Compound; Case; Theory; Remark; Result
clean MgO(100); "reaction Si2Cl6 → SiCl3* + SiCl3* (dissociative adsorption; SiCl3 = trichlorosilyl), surface supercell of 1.41 nm²"; r²SCAN+rVV10; not checked against measurements; overall reaction energy, from the separated reactants to the product -1.44 eV
(101)-oriented alpha-cristobalite SiO2 with a surface concentration of 4.9 NH2/nm2; reaction N-H* + GaMe3 → N-GaMe2* + CH4 (first ligand exchange), simulation cell of area 1.63 nm²; r²SCAN+rVV10; "the surface is metastable, as it has a lower form; charges from the smooth valence density"; "AIM charge of the reacting N atom in the transition structure -1.75 e; AIM charge of the reacting H atom in the transition structure 0.37 e; AIM charge of the reacting Ga atom in the transition structure 1.37 e; AIM charge of the reacting C atom in the transition structure -0.39 e"
amorphous multicomponent oxide with In, Ga and Zn cations in a mole ratio of 2:3:1; "O atom (bonded to 1 In and 2 Ga; 2.60 Å from the defect) at an O vacancy with one H 2.1 Å away (charge -1; as H on metal; the missing O was bonded to 1 In and 2 Ga; the metals nearest to the vacant site are Ga at 1.6 Å, Ga at 1.6 Å, In at 2.3 Å, Ga at 3.5 Å and Ga at 3.8 Å)"; LAK on r²SCAN geometries; "such values missed their lab check; a learned potential made the glass; metals trap two of the electrons, and in HSE06 such forms are almost never as stable as charge +1"; C_Q (e²qQ/h) of ¹⁷O 4.51 MHz
the gas-phase protolysis WOF3I + HI → WOF2I2 + HF; -; transition-state theory with Eckart tunneling on PBE0-D3(BJ)//ωB97X-D3(BJ); the same calculation in ωB97M-V missed its lab check on rates; "log10(k_∞/cm³ molecule⁻¹ s⁻¹) at 100 °C -20.4; log10(k_∞/cm³ molecule⁻¹ s⁻¹) at 200 °C -19.0; log10(k_∞/cm³ molecule⁻¹ s⁻¹) at 300 °C -18.1; log10(k_∞/cm³ molecule⁻¹ s⁻¹) at 400 °C -17.5"
amorphous Ga-Zn mixed oxide with a molar Ga-to-Zn ratio of 2:1; "O atom (bonded to 2 Ga and 1 Zn; to 2 Ga and 2 Zn without the defect; 3.65 Å from the defect) at interstitial H (charge +1; as a hydroxyl; nearest metals Ga at 2.3 Å, Zn at 2.6 Å, Zn at 2.6 Å, Ga at 3.1 Å and Zn at 3.1 Å)"; r2SCAN; "not checked against measurements; a learned potential made the glass; without the cell's charged background, about 0.2 eV higher per unit of positive charge; with the core hole its sign may differ"; "initial-state oxygen 1s core-electron binding energy minus its mean value in the film without defects -0.22 eV; initial-state chemical shift of the O 1s XPS binding energy from the same atom's defect-free value -0.41 eV"
Mg at the Cu(001)/TiN(001) coincidence interface; one solute atom per 0.83 nm², with TiN strained 1.5% and 1.5% to fit a 13:9 surface-cell match at 33.7° rotation; PBEsol; "the same calculation in r2SCAN missed its lab check; an idealized interface, with no sites tried inside the TiN"; Rice-Wang strengthening energy per solute atom (positive = strengthening, negative = embrittling), solute remaining on the Cu surface -0.23 eV
the gas-phase dissociative electron attachment e⁻ + SeMe(NHtBu) → SeMe + NHtBu⁻; -; PBE0-D3(BJ)//ωB97X-D3(BJ); not checked against measurements; thermochemical onset at 0 K 1.62 eV
Co diffusion along the fcc Cu Σ3[1-10](112) STGB; -; r2SCAN; this method missed its lab check; energy of Co in the substitutional position above its ground-state configuration there 0.00 eV
F-43m phase of InAs with N-for-As substitution at 6.25% of the As positions (doping level 1.1×10²¹ cm⁻³); neutral dopants in a periodic supercell, lattice constants fixed at the undoped r2SCAN+rVV10 values, without SOC; TASK on r²SCAN geometries; not checked against measurements; "relative conduction band velocity at E_F assuming one electron per dopant (doped over undoped, with the dopant-array band-folding correction) 1.06; Bloch spectral weight of the unfolded CB where E_F would lie if each dopant donated one electron 62 %; nitrogen admixture in the conduction band at the level reached if each dopant gave one electron 8.0 %; replaced-atom character of the undoped conduction band at the energy corresponding to a filling of one electron per dopant 3.4 %"
6-atom Pd nucleus on a Pt(111) substrate; lowest-energy structure found, unreacted with the surface; RPBE; the same calculation in r2SCAN+rVV10 missed its lab check; "energy per atom to break the cluster up completely into isolated adatoms on the surface 0.16 eV; E_(N−1) + E_1 − E_N (adsorbed clusters and isolated adatom) 0.27 eV; E_b = (E_slab + n E_atom − E_cluster/slab)/n 2.84 eV; fragmentation energy, N → 4 + 2 atoms, both fragments adsorbed 0.43 eV; fragmentation energy, N → 3 + 3 atoms, both fragments adsorbed 0.41 eV"
Ruddlesden-Popper Ca5Sn4O13; stress-free, space group Cmc21, the ideal Ruddlesden-Popper cell's axes a ≤ b, single domain at 0 K and fixed strain; r²SCAN+rVV10 with PBEsol's Born charges and ε∞; not checked against measurements; "large-signal ε_r (E ∥ c, ±1 MV/cm) 15.9; P_ind along c (E = 1 MV/cm) 1.32 μC/cm2; energy storage density at 1 MV/cm along c 0.66 J/cm³"
amorphous In-Zn mixed oxide with a molar In-to-Zn ratio of 5:1; "In atom (bonded to 4 O and 1 H; to 6 O without the defect; 1.91 Å from the defect) at an O vacancy holding one H (charge +1; as H on metal; the missing O was bonded to 4 In; nearest metals In at 2.0 Å, In at 2.3 Å, In at 2.5 Å, In at 2.9 Å and Zn at 3.4 Å)"; r2SCAN; "such values missed their lab check, which had only other elements; a learned potential made the glass"; "QCC C_Q for In-115 139 MHz; EFG asymmetry parameter η 0.44"
non-crystalline GeSe; reaction Ge-Ge + H2 → Ge-H + H-Ge of one molecule with one Ge-Ge bond, at one 2.5 Å bond picked for a low product, with the attacked Ge bonded to 3 Se and 1 Ge, and the leaving Ge to 4 Ge at angles of 82°, 107° and 112° to the bond, with the molecule beside it, before it reacts; r²SCAN+rVV10; a learned potential made the glass; "distance d between the Ge at the site of attack and the leaving Ge 2.49 Å; d(Ge–H) between the attacked atom and the attacking atom from the molecule 2.85 Å; r(attacking H···transferred H) 0.75 Å; d(Ge_leaving–H_transferred) 2.86 Å"
dimerized Si0.5Ge0.5(100)-(2×1) with all dimer atoms singly capped by chlorine; "etch step (*Ge)GeCl3 → *GeCl + GeCl2(g) (GeCl2 leaving; once the site has reacted with 2 HCl), at the Ge initially bonded to Cl at 2.15, 2.15 and 2.16 Å and to Ge at 2.49 Å, breaking its 2.15 Å and 2.49 Å bonds, 1.22 nm² cell"; transition-state theory on r²SCAN+rVV10; "this method missed its lab check on barriers; includes the strain of a crowded layer; one random arrangement of the alloy"; "lg(k/s⁻¹) for surmounting the energy barrier at 25 °C -3.4; lg(k/s⁻¹) for surmounting the energy barrier at 250 °C 3.8; lg(k/s⁻¹) for surmounting the energy barrier at 600 °C 7.6"
amorphous In-Ga-Zn oxide (In:Ga:Zn = 3:2:1); "O atom (bonded to 3 In and 1 Zn; 2.85 Å from the defect) at an O vacancy (charge +2; the missing O was bonded to 1 In, 1 Ga and 1 Zn; nearest metals In at 2.2 Å, Ga at 2.5 Å, Zn at 2.7 Å, Zn at 2.7 Å and In at 3.5 Å)"; LAK on r²SCAN geometries; "such values missed their lab check; a learned potential made the glass"; C_Q (e²qQ/h) of ¹⁷O 2.96 MHz
gaseous IrCp(SMe2); name: (cyclopentadienyl)(dimethyl sulfide)iridium; binary-encounter-Bethe (BEB) theory on G0W0 levels//ωB97X-D3(BJ); "not checked against measurements; a ground state's spin is unsure"; "⟨σ_ion v⟩ for Maxwellian electrons at kT_e = 2 eV 3.9e-15 m³/s; ⟨σ_ion v⟩ for Maxwellian electrons at kT_e = 3 eV 1.8e-14 m³/s; ⟨σ_ion v⟩ for Maxwellian electrons at kT_e = 5 eV 7.5e-14 m³/s; ⟨σ_ion v⟩ for Maxwellian electrons at kT_e = 10 eV 2.9e-13 m³/s"